Computed values

When the reaction Mo(PhMe)2* → Mo(cyclo[C(CH2)CHCHCHCHCH])(PhMe)* + H* on Mo(110) precovered with 1.1 PhMe per nm² (1.75 nm² cell) is calculated with harmonic transition-state theory on RPBE//rev-vdW-DF2 (remark: the barrier may be far too high, as the path may not begin at the reactant's lowest pose; any barrier to entering the layer is left out; may be too fast, as any rise to the separated fragments isn't counted), the log10 of the reactive uptake coefficient at 300 °C, excluding site blocking by the layer is -11.8.
When an O vacancy with added N near the interface of SiO2 on the polar faces of 4H-SiC (0.9 Å into the amorphous SiO2 from interface 1, the Si face, (0001), of 4H-SiC against SiO2) is calculated with HISS (remark: one site in one model; shallow levels aren't counted; its rebonding leaves an atom further out short of a bond), the thermodynamically stable charge state with E_F at the 4H-SiC valence band maximum is 1 e and the q(E_F = E_C), 4H-SiC is -1 e.
We ran r²SCAN on an In atom (bonded to 5 O; to 6 O without the defect; 3.69 Å from the defect) at an O vacancy holding two H (charge +2; as one H on metal and a hydroxyl; the missing O was bonded to 3 In; nearest metals In at 2.1 Å, In at 2.1 Å, In at 2.2 Å, In at 3.0 Å and In at 3.5 Å) in amorphous indium gallium zinc oxide with an atomic ratio of In:Ga:Zn = 4:1:1 (remark: not checked against measurements; a learned potential made the glass; the structure isn't a minimum in HSE06; without the cell's charged background, about 0.2 eV higher per unit of positive charge; with the core hole its sign may differ) and found that its initial-state In 1s binding energy relative to the average for indium in the defect-free film is 0.33 eV and its initial-state In 1s core-level binding energy shift relative to the same atom in the defect-free structure is 0.01 eV.
We ran r²SCAN on SiO2/Si(001) interface with a nearby oxygen vacancy (0.1 Å into the Si from interface 1, total charge +1, reaction: Si-H-Si → Si-Si + H on a nearby anion) (remark: one path at one site in one model; more than one step, with one saddle converged; the products have a lower arrangement; not checked against measurements) and found that its barrier height for the reverse reaction is 0.63 eV.